DFT results

Cu3AlTe4 in I-42m, +2% uniaxial strain along [001] / r2SCAN / mean atomic volume 26.2 A^3/atom
TiRuNi3Al3 in Amm2, +1.6% uniaxial strain along [100] / SevenNet-l3i5 (machine-learned potential) / mean atomic volume 13.0 A^3/atom